Computed values

## C2H5NaO6P2Zn (space group P21/c, monoclinic), N_O center, Wyck. 4e, frac. coords [0.38, 0.54, 0.08]
r2SCAN+rVV10 with HSE06 band edges results
zero phonon line (electron capture at charge 0): 3.38 eV
relaxation energy (electron capture at charge 0): 1.28 eV
mean phonon energy (electron capture at charge 0): 101 meV
lower bound on the Huang Rhys factor (electron capture at charge 0): 12.6
classical barrier to nonradiative capture (electron capture at charge 0): 0.86 eV
emission peak if radiative (electron capture at charge 0): 2.10 eV

## BaFGaO4Sr2 (space group I4/mcm, tetragonal), V_O center
r2SCAN with HSE06 band edges results
remark: further charges may be stable
zero phonon line (electron capture at charge +1): 2.94 eV
relaxation energy (electron capture at charge +1): 1.15 eV
mean phonon energy (electron capture at charge +1): 48 meV
lower bound on the Huang Rhys factor (electron capture at charge +1): 24.2
classical barrier to nonradiative capture (electron capture at charge +1): 0.70 eV
emission peak if radiative (electron capture at charge +1): 1.79 eV

## tetragonal MoO6Sr2Zn, Zn_Sr center
r2SCAN with HSE06 band edges results
zero phonon line (electron capture at charge +3): 2.69 eV
relaxation energy (electron capture at charge +3): 1.29 eV
mean phonon energy (electron capture at charge +3): 81 meV
lower bound on the Huang Rhys factor (electron capture at charge +3): 16.0
classical barrier to nonradiative capture (electron capture at charge +3): 0.38 eV
emission peak if radiative (electron capture at charge +3): 1.40 eV

## collinsite (Ca2Mg(PO4)2·2H2O), Li_Ca center
r2SCAN with HSE06 band edges results
remark: further charges may be stable
zero phonon line (electron capture at charge 0): 5.65 eV
relaxation energy (electron capture at charge 0): 1.52 eV
mean phonon energy (electron capture at charge 0): 107 meV
lower bound on the Huang Rhys factor (electron capture at charge 0): 14.2
classical barrier to nonradiative capture (electron capture at charge 0): 2.80 eV
emission peak if radiative (electron capture at charge 0): 4.13 eV

## Mg4TiN4 (magnesium titanium nitride) (space group P-1, triclinic), Mg_Ti center
r2SCAN with HSE06 band edges results
remark: further charges may be stable
zero phonon line (hole capture at charge -2): 1.69 eV
relaxation energy (hole capture at charge -2): 0.56 eV
mean phonon energy (hole capture at charge -2): 49 meV
lower bound on the Huang Rhys factor (hole capture at charge -2): 11.5
classical barrier to nonradiative capture (hole capture at charge -2): 0.57 eV
emission peak if radiative (hole capture at charge -2): 1.13 eV

## scheelite-type DyNbO4, Zr_Dy center
r2SCAN with HSE06 band edges results
remark: further charges may be stable
zero phonon line (hole capture at charge 0): 4.37 eV
relaxation energy (hole capture at charge 0): 0.90 eV
mean phonon energy (hole capture at charge 0): 76 meV
lower bound on the Huang Rhys factor (hole capture at charge 0): 11.9
classical barrier to nonradiative capture (hole capture at charge 0): 3.34 eV
emission peak if radiative (hole capture at charge 0): 3.47 eV

## CaWO4 (space group I41/a), O vacancy
r2SCAN with HSE06 band edges results
remark: further charges may be stable
zero phonon line (electron capture at charge +2): 3.25 eV
relaxation energy (electron capture at charge +2): 1.45 eV
mean phonon energy (electron capture at charge +2): 51 meV
lower bound on the Huang Rhys factor (electron capture at charge +2): 28.8
classical barrier to nonradiative capture (electron capture at charge +2): 0.55 eV
emission peak if radiative (electron capture at charge +2): 1.80 eV

## La4O8Si (space group Pnma, orthorhombic), La_i center
r2SCAN with HSE06 band edges results
remark: further charges may be stable
zero phonon line (hole capture at charge +2): 3.91 eV
relaxation energy (hole capture at charge +2): 0.70 eV
emission peak if radiative (hole capture at charge +2): 3.21 eV
emission width at 300 K (hole capture at charge +2): 0.52 eV